First-principles data

1. hexagonal BaHOI in P6₃mc: r2SCAN+D3(BJ) formation enthalpy -2.15 eV per atom
2. tetragonal NiPd₄Al₅ in P4/mmm: HSE06 (remark: doubtful: it includes the strain energy of another functional's geometry) formation enthalpy -0.97 eV per atom